Relaxed structures from a DFT study of the reaction O-Fe(C5H5)* + H2S → O-Fe(SH)* + CpH (co-reactant's ligand exchange; following O-H* + FeCp2 → O-Fe(C5H5)* + CpH; the grafted Fe is bonded to one O and one OH of the surface) on α-cristobalite SiO2(101) with 4.9 single silanols per nm²

They can include metastable forms and reference structures, such as a clean host or a free molecule. Learned potentials proposed many of the starting structures, and made any amorphous part.

A slab (FeH16O64SSi32, net moment 4 μB), relaxed in r2SCAN+rVV10 with the first 40 atoms held:
114
Lattice="12.8567 0 0 -2.0524 12.6918 0 0 0 25" pbc="T T F"
H 7.08 2.814 6
H 3.353 5.987 6
H -0.375 9.16 6
H 8.755 12.333 6
H 1.73 0.184 6.474
H 10.859 3.357 6.474
H 7.132 6.53 6.474
H 3.405 9.703 6.474
O 5.86 1.102 7.332
O 2.133 4.275 7.332
O 11.262 7.448 7.332
O 7.535 10.621 7.332
Si 6.589 2.542 7.355
Si 2.862 5.715 7.355
Si -0.866 8.888 7.355
Si 8.264 12.061 7.355
Si 2.254 0.295 7.843
O 9.267 0.518 7.774
Si 11.383 3.467 7.843
O 5.539 3.691 7.774
Si 7.656 6.64 7.843
O 1.812 6.864 7.774
Si 3.929 9.813 7.843
O 10.941 10.037 7.774
O 0 2.816 7.898
O 9.129 5.989 7.898
O 5.402 9.162 7.898
O 1.675 12.335 7.898
Si 5.232 0.017 8.345
O 2.383 1.84 8.29
Si 1.505 3.19 8.345
O 11.512 5.013 8.29
Si 10.634 6.363 8.345
O 7.785 8.186 8.29
Si 6.907 9.536 8.345
O 4.058 11.358 8.29
O 7.806 2.577 8.414
O 4.078 5.75 8.414
O 0.351 8.923 8.414
O 9.481 12.096 8.414
Si 5.373 4.893 8.849
Si 9.105 1.721 8.852
O 10.407 2.676 8.864
O 6.683 5.84 8.867
Si 1.652 8.069 8.856
O 2.957 9.019 8.861
Si 10.779 11.237 8.857
O -0.777 12.196 8.861
O 5.293 0.642 9.832
O 1.516 3.816 9.83
O 10.654 6.955 9.848
O 6.942 10.18 9.82
O 5.121 4.33 10.341
O 8.903 1.165 10.355
O 1.468 7.525 10.364
O 10.581 10.671 10.357
Si 4.563 0.366 11.238
O 5.539 8.456 11.214
O 1.703 11.668 11.172
O 0.001 2.188 11.255
Si 0.835 3.576 11.266
O 9.207 5.33 11.343
Si 10.013 6.735 11.31
Si 6.277 9.898 11.255
O 3.589 1.615 11.554
O -0.148 4.81 11.605
O 9.008 7.957 11.626
O 5.218 11.077 11.581
Si 9.358 1.337 11.899
Si 5.631 4.497 11.865
Si 1.953 7.768 11.895
Si 11.07 10.871 11.893
O 7.094 3.836 12.001
O 10.829 0.723 12.132
O 3.421 7.132 12.121
O -0.324 10.25 12.118
O 9.456 2.889 12.349
O 5.767 6.049 12.294
O 2.057 9.318 12.302
O -1.692 12.443 12.27
O 5.689 0.321 12.43
Si 12.376 1.115 12.38
O 1.997 3.546 12.391
Si 8.602 4.26 12.392
O 11.174 6.743 12.44
Si 4.974 7.457 12.368
O 7.431 9.943 12.383
Si 1.209 10.706 12.418
Si 3.339 2.714 12.713
Si 5.015 12.182 12.746
O 8.295 0.529 12.81
O 4.599 3.709 12.834
Si -0.321 5.928 12.762
O 0.912 6.963 12.841
Si 8.754 9.09 12.759
O 10.014 10.095 12.847
O 5.191 8.181 13.814
O 1.446 11.471 13.786
O -0.152 1.728 13.857
O 8.688 4.982 13.851
O 3.117 1.915 14.133
H 12.413 2.625 14.056
O -0.443 5.093 14.156
H 6.096 8.191 14.155
O 8.393 8.371 14.175
H 4.747 10.482 14.179
O 4.786 11.447 14.178
H 2.19 1.729 14.345
H 8.778 7.503 14.338
Fe 4.537 0.153 14.512
H 8.355 4.484 14.603
H -0.185 5.529 14.971
S 5.75 1.472 15.862
H 6.69 0.553 16.142

A slab (FeH16O64SSi32, net moment 4 μB), relaxed in r2SCAN+rVV10 with the first 40 atoms held:
114
Lattice="12.8567 0 0 -2.0524 12.6918 0 0 0 25" pbc="T T F"
H 7.08 2.814 6
H 3.353 5.987 6
H -0.375 9.16 6
H 8.755 12.333 6
H 1.73 0.184 6.474
H 10.859 3.357 6.474
H 7.132 6.53 6.474
H 3.405 9.703 6.474
O 5.86 1.102 7.332
O 2.133 4.275 7.332
O 11.262 7.448 7.332
O 7.535 10.621 7.332
Si 6.589 2.542 7.355
Si 2.862 5.715 7.355
Si -0.866 8.888 7.355
Si 8.264 12.061 7.355
Si 2.254 0.295 7.843
O 9.267 0.518 7.774
Si 11.383 3.467 7.843
O 5.539 3.691 7.774
Si 7.656 6.64 7.843
O 1.812 6.864 7.774
Si 3.929 9.813 7.843
O 10.941 10.037 7.774
O 0 2.816 7.898
O 9.129 5.989 7.898
O 5.402 9.162 7.898
O 1.675 12.335 7.898
Si 5.232 0.017 8.345
O 2.383 1.84 8.29
Si 1.505 3.19 8.345
O 11.512 5.013 8.29
Si 10.634 6.363 8.345
O 7.785 8.186 8.29
Si 6.907 9.536 8.345
O 4.058 11.358 8.29
O 7.806 2.577 8.414
O 4.078 5.75 8.414
O 0.351 8.923 8.414
O 9.481 12.096 8.414
Si 9.104 1.72 8.849
O 10.409 2.672 8.865
Si 5.379 4.894 8.855
O 6.682 5.846 8.864
Si 1.65 8.068 8.857
O 2.956 9.018 8.861
Si 10.778 11.235 8.853
O -0.779 12.196 8.863
O 5.283 0.643 9.833
O 1.502 3.799 9.842
O 10.652 7.003 9.824
O 6.936 10.184 9.817
O 8.897 1.146 10.344
O 10.567 10.648 10.341
O 5.189 4.339 10.362
O 1.456 7.523 10.364
Si 4.547 0.383 11.24
O 9.219 5.322 11.238
O 5.479 8.501 11.211
Si 6.252 9.924 11.247
O 1.679 11.689 11.181
O 0.023 2.195 11.332
Si 0.84 3.594 11.295
Si 9.976 6.754 11.262
O 3.586 1.647 11.549
O -0.137 4.83 11.63
O 8.94 7.948 11.592
O 5.217 11.126 11.561
Si 9.35 1.341 11.883
Si 5.665 4.548 11.899
Si 1.922 7.771 11.901
Si 11.05 10.839 11.877
O 10.81 0.694 12.131
O 7.138 3.945 12.138
O 3.389 7.137 12.138
O -0.34 10.234 12.106
O -1.718 12.413 12.249
O 9.494 2.899 12.277
O 5.75 6.108 12.302
O 2.039 9.325 12.292
O 5.671 0.348 12.435
Si 12.353 1.086 12.384
O 2.011 3.577 12.416
Si 8.689 4.296 12.385
O 11.13 6.793 12.394
Si 4.935 7.5 12.374
O 7.403 9.951 12.381
Si 1.187 10.709 12.415
Si 3.362 2.744 12.717
Si 8.715 9.074 12.74
Si 5.003 12.211 12.741
O 8.278 0.566 12.812
O 4.621 3.736 12.838
Si -0.386 5.97 12.76
O 0.875 6.97 12.845
O 9.991 10.063 12.827
O 8.92 4.99 13.839
O 5.151 8.24 13.812
O 1.405 11.472 13.785
O -0.232 1.746 13.861
O 3.16 1.946 14.141
H 9.817 4.939 14.195
O -0.741 5.278 14.192
H 6.049 8.214 14.173
O 8.35 8.358 14.154
H 4.757 10.488 14.163
O 4.75 11.455 14.157
H 2.24 1.734 14.345
H 8.726 7.489 14.332
Fe 4.577 0.08 14.532
H -0.157 4.589 14.52
H 12.225 1.298 14.611
H 5.107 2.336 15.946
S 5.819 1.198 16.013

A slab (FeH16O64SSi32, net moment 4 μB), relaxed in r2SCAN+rVV10 with the first 40 atoms held:
114
Lattice="12.8567 0 0 -2.0524 12.6918 0 0 0 25" pbc="T T F"
H 7.08 2.814 6
H 3.353 5.987 6
H -0.375 9.16 6
H 8.755 12.333 6
H 1.73 0.184 6.474
H 10.859 3.357 6.474
H 7.132 6.53 6.474
H 3.405 9.703 6.474
O 5.86 1.102 7.332
O 2.133 4.275 7.332
O 11.262 7.448 7.332
O 7.535 10.621 7.332
Si 6.589 2.542 7.355
Si 2.862 5.715 7.355
Si -0.866 8.888 7.355
Si 8.264 12.061 7.355
Si 2.254 0.295 7.843
O 9.267 0.518 7.774
Si 11.383 3.467 7.843
O 5.539 3.691 7.774
Si 7.656 6.64 7.843
O 1.812 6.864 7.774
Si 3.929 9.813 7.843
O 10.941 10.037 7.774
O 0 2.816 7.898
O 9.129 5.989 7.898
O 5.402 9.162 7.898
O 1.675 12.335 7.898
Si 5.232 0.017 8.345
O 2.383 1.84 8.29
Si 1.505 3.19 8.345
O 11.512 5.013 8.29
Si 10.634 6.363 8.345
O 7.785 8.186 8.29
Si 6.907 9.536 8.345
O 4.058 11.358 8.29
O 7.806 2.577 8.414
O 4.078 5.75 8.414
O 0.351 8.923 8.414
O 9.481 12.096 8.414
Si 9.109 1.721 8.848
O 10.407 2.678 8.864
Si 5.378 4.894 8.856
O 6.681 5.848 8.863
Si 1.649 8.063 8.852
O 2.952 9.021 8.862
Si 10.778 11.236 8.854
O -0.776 12.193 8.862
O 1.509 3.843 9.813
O 10.65 7.009 9.821
O 6.955 10.179 9.819
O 5.23 0.632 9.853
O 8.932 1.146 10.35
O 1.459 7.462 10.338
O 10.566 10.655 10.345
O 5.195 4.34 10.364
O 0.069 2.175 11.245
O 9.186 5.357 11.237
O 5.452 8.516 11.196
Si 6.26 9.914 11.238
Si 4.524 0.411 11.291
Si 0.835 3.603 11.254
Si 9.973 6.773 11.261
O 1.66 11.711 11.265
O 5.237 11.136 11.537
O -0.194 4.804 11.584
O 8.952 7.981 11.59
O 3.587 1.66 11.683
Si 9.409 1.375 11.881
Si 5.662 4.564 11.902
Si 1.918 7.705 11.873
Si 11.049 10.857 11.88
O 3.395 7.102 12.133
O -0.358 10.207 12.112
O 10.869 0.766 12.165
O 7.129 3.947 12.157
O 2.032 9.272 12.206
O -1.675 12.427 12.236
O 9.498 2.936 12.26
O 5.784 6.132 12.278
Si 12.429 1.124 12.386
O 2.008 3.655 12.357
Si 8.679 4.322 12.384
O 11.128 6.795 12.393
Si 4.934 7.5 12.36
O 7.384 9.946 12.397
Si 1.177 10.637 12.412
O 5.695 0.349 12.456
Si -0.407 5.927 12.737
Si 8.719 9.093 12.748
Si 5.046 12.248 12.676
O 8.324 0.58 12.8
Si 3.32 2.821 12.799
O 0.871 6.913 12.822
O 9.973 10.104 12.832
O 4.609 3.799 12.857
O -0.176 1.79 13.847
O 8.922 5.003 13.843
O 5.164 8.25 13.796
O 1.438 11.252 13.853
O 4.739 11.501 14.122
H 0.732 1.759 14.183
O 2.907 2.218 14.235
H 9.828 4.955 14.18
O -0.763 5.21 14.155
H 6.054 8.159 14.167
O 8.362 8.367 14.159
H 4.962 10.563 14.221
H 8.759 7.508 14.339
H -0.315 4.386 14.373
Fe 2.771 12.211 14.657
H 3.577 1.925 14.895
S 5.035 1.057 16.281
H 4.106 0.498 17.078

A slab (FeH16O64SSi32, net moment 4 μB), relaxed in r2SCAN+rVV10 with the first 40 atoms held:
114
Lattice="12.8567 0 0 -2.0524 12.6918 0 0 0 25" pbc="T T F"
H 7.08 2.814 6
H 3.353 5.987 6
H -0.375 9.16 6
H 8.755 12.333 6
H 1.73 0.184 6.474
H 10.859 3.357 6.474
H 7.132 6.53 6.474
H 3.405 9.703 6.474
O 5.86 1.102 7.332
O 2.133 4.275 7.332
O 11.262 7.448 7.332
O 7.535 10.621 7.332
Si 6.589 2.542 7.355
Si 2.862 5.715 7.355
Si -0.866 8.888 7.355
Si 8.264 12.061 7.355
Si 2.254 0.294 7.843
O 9.266 0.518 7.774
Si 11.383 3.467 7.843
O 5.539 3.691 7.774
Si 7.656 6.64 7.843
O 1.812 6.864 7.774
Si 3.929 9.813 7.843
O 10.942 10.037 7.774
O 0 2.816 7.898
O 9.129 5.989 7.898
O 5.402 9.162 7.898
O 1.675 12.335 7.898
Si 5.232 0.017 8.345
O 2.383 1.84 8.29
Si 1.505 3.19 8.345
O 11.512 5.013 8.29
Si 10.634 6.363 8.345
O 7.785 8.186 8.29
Si 6.907 9.536 8.345
O 4.058 11.358 8.29
O 7.806 2.577 8.414
O 4.078 5.75 8.414
O 0.351 8.923 8.414
O 9.48 12.096 8.414
Si 9.103 1.719 8.848
Si 5.38 4.895 8.846
O 10.409 2.67 8.865
O 6.681 5.849 8.865
Si 1.648 8.065 8.86
O 2.955 9.016 8.863
Si 10.776 11.239 8.854
O -0.774 12.19 8.866
O 5.252 0.647 9.834
O 1.56 3.803 9.837
O 10.68 7.006 9.822
O 6.922 10.169 9.829
O 8.875 1.147 10.337
O 5.205 4.308 10.343
O 1.449 7.501 10.363
O 10.542 10.69 10.354
O 0.146 2.082 11.231
O 9.276 5.288 11.207
O 1.843 11.576 11.229
Si 4.65 0.308 11.289
Si 0.905 3.507 11.276
Si 10.037 6.717 11.267
O 5.514 8.49 11.27
Si 6.294 9.909 11.291
O -0.123 4.693 11.63
O 9.002 7.895 11.632
O 3.585 1.476 11.698
O 5.281 11.106 11.666
Si 9.426 1.32 11.848
Si 5.734 4.523 11.857
Si 1.944 7.658 11.901
Si 11.077 10.824 11.876
O 10.891 0.66 11.968
O -0.303 10.199 11.984
O 7.199 3.899 12.087
O 3.426 7.04 12.073
O 9.584 2.88 12.248
Si 8.751 4.257 12.347
O 5.819 6.075 12.263
O 5.811 0.376 12.405
Si 12.403 1.067 12.351
O 2.085 3.512 12.4
O 11.205 6.713 12.386
Si 4.957 7.442 12.378
O 2.038 9.2 12.361
O 7.484 9.912 12.384
Si 1.218 10.597 12.385
O -1.666 12.374 12.355
Si 3.443 2.711 12.708
O 8.407 0.566 12.841
O 4.692 3.71 12.806
Si -0.35 5.831 12.763
O 0.931 6.811 12.842
Si 8.781 9.032 12.767
O 10.068 10.01 12.845
Si 5.099 12.245 12.811
O 12.528 1.859 13.764
O 8.949 4.951 13.809
O 1.352 11.333 13.796
O 5.075 8.077 13.864
O 3.308 1.991 14.22
H -0.453 4.158 14.235
H 9.843 4.906 14.175
O -0.694 5.092 14.174
H 5.959 8.256 14.206
O 8.441 8.33 14.193
H 8.728 7.419 14.317
O 4.977 11.622 14.294
H 4.297 10.959 14.445
H -0.044 1.354 14.558
Fe 2.673 0.061 14.667
H 3.406 2.574 14.981
H -1.52 11.784 15.974
S 1.054 0.312 16.199

A slab (FeH16O64SSi32, net moment 4 μB), relaxed in r2SCAN+rVV10 with the first 40 atoms held:
114
Lattice="12.8567 0 0 -2.0524 12.6918 0 0 0 25" pbc="T T F"
H 7.08 2.814 6
H 3.353 5.987 6
H -0.375 9.16 6
H 8.755 12.333 6
H 1.73 0.184 6.474
H 10.859 3.357 6.474
H 7.132 6.53 6.474
H 3.405 9.703 6.474
O 5.86 1.102 7.332
O 2.133 4.275 7.332
O 11.262 7.448 7.332
O 7.535 10.621 7.332
Si 6.589 2.542 7.355
Si 2.862 5.715 7.355
Si -0.866 8.888 7.355
Si 8.264 12.061 7.355
Si 2.254 0.294 7.843
O 9.266 0.518 7.774
Si 11.383 3.467 7.843
O 5.539 3.691 7.774
Si 7.656 6.64 7.843
O 1.812 6.864 7.774
Si 3.929 9.813 7.843
O 10.942 10.037 7.774
O 0 2.816 7.898
O 9.129 5.989 7.898
O 5.402 9.162 7.898
O 1.675 12.335 7.898
Si 5.232 0.017 8.345
O 2.383 1.84 8.29
Si 1.505 3.19 8.345
O 11.512 5.013 8.29
Si 10.634 6.363 8.345
O 7.785 8.186 8.29
Si 6.907 9.536 8.345
O 4.058 11.358 8.29
O 7.806 2.577 8.414
O 4.078 5.75 8.414
O 0.351 8.923 8.414
O 9.48 12.096 8.414
Si 9.107 1.721 8.848
O 10.408 2.675 8.865
Si 5.375 4.892 8.858
O 6.68 5.845 8.864
Si 1.647 8.065 8.852
O 2.954 9.017 8.865
Si 10.781 11.239 8.851
O -0.774 12.195 8.862
O 5.28 0.647 9.83
O 1.538 3.835 9.822
O 10.63 7.002 9.827
O 6.94 10.152 9.836
O 8.923 1.141 10.347
O 1.426 7.492 10.345
O 10.584 10.672 10.347
O 5.169 4.333 10.361
Si 4.577 0.371 11.25
O 0.065 2.178 11.216
O 1.747 11.65 11.192
Si 0.864 3.586 11.261
O 9.18 5.36 11.273
Si 9.976 6.773 11.284
O 5.51 8.464 11.26
Si 6.292 9.879 11.283
O 3.57 1.582 11.583
O -0.145 4.795 11.601
O 8.975 7.99 11.64
O 5.261 11.095 11.603
Si 9.416 1.371 11.872
Si 5.638 4.509 11.904
Si 1.909 7.688 11.877
Si 11.081 10.892 11.873
O 10.878 0.755 12.134
O 7.116 3.898 12.113
O 3.379 7.055 12.076
O -0.317 10.253 12.1
O -1.636 12.462 12.235
O 9.502 2.931 12.253
O 5.732 6.062 12.336
O 2.041 9.249 12.271
O 5.737 0.365 12.399
Si 12.429 1.137 12.362
O 2.021 3.569 12.392
Si 8.652 4.302 12.388
O 11.154 6.775 12.387
Si 4.911 7.453 12.387
O 7.427 9.93 12.43
Si 1.223 10.65 12.376
Si 3.333 2.69 12.744
Si 5.051 12.267 12.68
O 8.359 0.564 12.813
O 4.604 3.684 12.84
Si -0.392 5.908 12.756
O 0.878 6.907 12.846
Si 8.789 9.115 12.8
O 10.02 10.156 12.836
O -0.206 1.824 13.823
O 5.144 8.226 13.792
O 1.524 11.366 13.785
O 8.802 4.942 13.87
O 2.996 1.921 14.14
H 3.258 0.992 14.197
H 0.694 1.775 14.174
H 9.696 5.086 14.203
O -0.736 5.178 14.167
O 4.786 11.529 14.168
H -0.412 4.281 14.301
O 8.692 8.47 14.276
H 8.097 7.727 14.407
H 5.473 10.893 14.417
H 4.529 8.191 14.546
Fe 2.947 10.803 14.821
S 3.234 9.127 16.271
H 4.22 9.74 16.952
